With PBE, we obtain for the (001) surface of PdAg2 (space group Immm) (17.3 Å film) an avg. NN distance rNN of 2.839 angstrom, a slab thickness between the outermost nuclei of 15.74 angstrom and a minimum interatomic distance of 2.815 angstrom.
With PBEsol, we obtain for the (100) surface of AlAg3 (space group No. 139) (6.0 Å thin film) an avg. NN distance rNN of 2.775 angstrom, a slab thickness between the outermost nuclei of 4.006 angstrom and a minimum interatomic distance of 2.742 angstrom.
With PBE, we obtain for the (10-10) surface of WN (space group No. 186) (10.1 Å thin film) an avg. NN distance rNN of 1.994 angstrom, a slab thickness between the outermost nuclei of 8.759 angstrom and a minimum interatomic distance of 1.958 angstrom.
With PBEsol, we obtain for the (010) surface of HfWO4 (space group Cmmm) (3.5 Å film) an avg. NN distance rNN of 1.984 angstrom, a slab thickness between the outermost nuclei of 2.451 angstrom and a minimum interatomic distance of 1.946 angstrom.
Calculations on the (10-10) surface of Hf3As2S3 (space group No. 189) (12.3 Å thin film) with PBEsol yield an avg. NN distance rNN of 2.466 angstrom, a slab thickness between the outermost nuclei of 10.48 angstrom and a minimum interatomic distance of 2.279 angstrom.
Calculations on the (001) surface of Al2CuMg (space group No. 63) (10.6 Å thin film) with r2SCAN yield an avg. NN distance rNN of 2.518 angstrom, a slab thickness between the outermost nuclei of 9.663 angstrom and a minimum interatomic distance of 2.452 angstrom.
Calculations on a (11-20) film of CaMg2Bi2 (about 10 Å thick, with N for the outermost Bi) with PBE yield an avg. NN distance rNN of 2.336 angstrom, a thickness excluding van der Waals radii of 6.769 angstrom and a distance from a substituted site to the nearest host atom in the film of 2.012 angstrom.
Calculations on the (001) surface of B20 NiSi (space group No. 198) (6.7 Å thin film) with PBEsol yield an avg. NN distance rNN of 2.299 angstrom, a slab thickness between the outermost nuclei of 5.302 angstrom and a minimum interatomic distance of 2.268 angstrom.
With LDA, we obtain for the (010) surface of ScInN2 (space group Pmmn) (9.0 Å film) an avg. NN distance rNN of 2.212 angstrom, a slab thickness between the outermost nuclei of 6.840 angstrom and a minimum interatomic distance of 2.141 angstrom.
Calculations on the (100) surface of MgNa4Te2Cl2 (space group No. 139) (5.9 Å thin film) with PBE yield an avg. NN distance rNN of 2.770 angstrom, a slab thickness between the outermost nuclei of 4.538 angstrom and a minimum interatomic distance of 2.685 angstrom.
With PBEsol, we obtain for the (010) surface of ordered Zr0.5Ti0.5C (space group No. 59) (9.0 Å thin film) an avg. NN distance rNN of 2.180 angstrom, a slab thickness between the outermost nuclei of 6.827 angstrom and a minimum interatomic distance of 2.098 angstrom.
With PBE, we obtain for the (100) surface of Ag2S (space group No. 63) (6.9 Å thin film) an avg. NN distance rNN of 2.410 angstrom, a slab thickness between the outermost nuclei of 5.042 angstrom and a minimum interatomic distance of 2.362 angstrom.
With PBEsol, we obtain for the (10-11) surface of TiO2 (space group No. 154) (7.8 Å thin film) an avg. NN distance rNN of 1.808 angstrom, a slab thickness between the outermost nuclei of 5.213 angstrom and a minimum interatomic distance of 1.796 angstrom.
Calculations on the (010) surface of Nb2Ta2HfC5 (space group No. 44) (4.5 Å thin film) with PBEsol yield an avg. NN distance rNN of 2.148 angstrom, a slab thickness between the outermost nuclei of 2.444 angstrom and a minimum interatomic distance of 2.106 angstrom.
Calculations on the (001) surface of Ti5Te4 (space group No. 87) (3.7 Å thin film) with PBE yield an avg. NN distance rNN of 2.626 angstrom, a slab thickness between the outermost nuclei of 3.111 angstrom and a minimum interatomic distance of 2.551 angstrom.
With PBE, we obtain for the (11-20) surface of AlB2-type Ga2Dy (4.3 Å thin film) an avg. NN distance rNN of 2.745 angstrom, a slab thickness between the outermost nuclei of 2.330 angstrom and a minimum interatomic distance of 2.537 angstrom.
With PBEsol, we obtain for the (0001) surface of Co2Ru (space group No. 164) (6.1 Å thin film) (remark: not the ground state) an avg. NN distance rNN of 2.497 angstrom, a slab thickness between the outermost nuclei of 4.031 angstrom and a minimum interatomic distance of 2.497 angstrom.
Calculations on the (110) surface of GaSb-I (10.7 Å thin film) with LDA yield an avg. NN distance rNN of 2.612 angstrom, a slab thickness between the outermost nuclei of 9.089 angstrom and a minimum interatomic distance of 2.595 angstrom.
With PBEsol, we obtain for the (11-20) surface of ordered Cd0.2Zn0.8Te (space group No. 160) (8.7 Å thin film) an avg. NN distance rNN of 2.612 angstrom, a slab thickness between the outermost nuclei of 7.552 angstrom and a minimum interatomic distance of 2.582 angstrom.
With PBE, we obtain for the (110) surface of zinc-blende CoN (4.5 Å thin film) an avg. NN distance rNN of 1.772 angstrom, a slab thickness between the outermost nuclei of 3.061 angstrom and a minimum interatomic distance of 1.740 angstrom.
Calculations on the (100) surface of NbMoAs4 (space group C2/m) (12.6 Å film) with PBE yield an avg. NN distance rNN of 2.712 angstrom, a slab thickness between the outermost nuclei of 11.36 angstrom and a minimum interatomic distance of 2.663 angstrom.
Calculations on the (010) surface of orthorhombic Sr2Si (space group Pnma) (10.3 Å film) with PBE yield an avg. NN distance rNN of 3.115 angstrom, a slab thickness between the outermost nuclei of 8.501 angstrom and a minimum interatomic distance of 3.058 angstrom.
With PBE, we obtain for the (10-10) surface of InNaO2 (space group No. 166) (4.7 Å thin film) an avg. NN distance rNN of 2.130 angstrom, a slab thickness between the outermost nuclei of 4.734 angstrom and a minimum interatomic distance of 2.031 angstrom.
Calculations on the (110) surface of chalcopyrite InCuS2 (space group No. 122) (3.9 Å thin film) with PBE yield an avg. NN distance rNN of 2.328 angstrom, a slab thickness between the outermost nuclei of 2.539 angstrom and a minimum interatomic distance of 2.230 angstrom.